DFT results

Compound, Symmetry, Theory, Result
Sr2ScTaO6, "P4/mmm, #123", SevenNet-l3i5+D3(BJ) (machine-learned potential), shear modulus (Hill average) 88.28 GPa; Young's modulus (Hill average) 222.8 GPa; elastic constant C11 334.1 GPa; elastic constant C12 79.93 GPa; elastic constant C13 72.59 GPa; elastic constant C33 290.6 GPa
Hf3VN4, Pm-3m, MACE-MPA-0 (machine-learned potential), shear modulus (Hill average) 132.2 GPa; Young's modulus (Hill average) 340.5 GPa; elastic constant C11 474.5 GPa; elastic constant C12 165.1 GPa; elastic constant C44 119.0 GPa; Poisson's ratio (Hill average) 0.288